First-principles data

## scandium indium telluride ScInTe₃ in No. 36
G0W0@r2SCAN, before the exciton results
one-shot GW bandgap before subtracting the exciton binding energy: 1.48 eV